Calculated properties

MnFeNi in I4mm; PET-OMat-S (machine-learned potential) (remark: not the ground state); bulk modulus: 96 GPa
Ta₂W₄CN₅ in Cm; PET-OMat-S (machine-learned potential); bulk modulus: 357 GPa
zinc cadmium aluminum selenide (ZnCdAl₄Se₈) in C2; PET-OMAD-S (machine-learned potential); bulk modulus: 38 GPa
beryllium zinc oxide (BeZn₃O₄) in Cm; SevenNet-l3i5 (machine-learned potential); bulk modulus: 140 GPa
scandium indium nitride (Sc₅InN₆) in C2/m; SevenNet-0 (machine-learned potential); bulk modulus: 191 GPa
ordered Sn₀.₃₇₅Ge₀.₆₂₅ in P4̄3m; PBE; bulk modulus: 48 GPa
cesium rubidium tin bromide (CsRbSnBr₆) in F4̄3m; PBEsol; bulk modulus: 12 GPa
PdNi₄ intermetallic in C2/m; SevenNet-0 (machine-learned potential); bulk modulus: 216 GPa
SrCaC2H4O6Cl2 in Cm; MACE-MPA-0 (machine-learned potential); bulk modulus: 32 GPa
cadmium zinc tin oxide (CdZnSnO₄) in Imma; SevenNet-l3i5 (machine-learned potential); bulk modulus: 132 GPa
Zn₅SSe₃Te in Imm2; Stillinger-Weber (force field); bulk modulus: 77 GPa
SrPbSiGeO₆ in Pmmm; MACE-MPA-0 (machine-learned potential); bulk modulus: 161 GPa
ordered PbTe₀.₅Se₀.₅ in P4/mmm; GFN1-xTB (tight binding); bulk modulus: 97 GPa
Cs₂SnBr₅Cl in I4mm; PET-OMat-S (machine-learned potential); bulk modulus: 8 GPa
ordered Sn₀.₁₂₅Si₀.₃₇₅Ge₀.₅ in P4̄3m; PET-MAD-S 1.6 (machine-learned potential); bulk modulus: 70 GPa
ordered Ta₀.₅Nb₀.₅C in P4/mmm; PBE; bulk modulus: 313 GPa
In₂GaSe₂S in Cm; MACE-MPA-0+D3(BJ) (machine-learned potential); bulk modulus: 30 GPa
scandium yttrium oxide (ScYO₃) in R32; MACE-MPA-0+D3(BJ) (machine-learned potential); bulk modulus: 154 GPa
cubic CsCdBr₃; rev-vdW-DF2; bulk modulus: 28 GPa
Sn3Si in Fmm2; r2SCAN; bulk modulus: 47 GPa
ordered InP₀.₅As₀.₅ in Pmn2₁; PBEsol; bulk modulus: 58 GPa
palladium nickel silicide (PdNi₃Si₄) in P2₁/m; PBE; bulk modulus: 161 GPa
HgZn4Te5 in R3m; MACE-MPA-0+D3(BJ) (machine-learned potential); bulk modulus: 50 GPa
WSBr in F-43m; PBE; bulk modulus: 58 GPa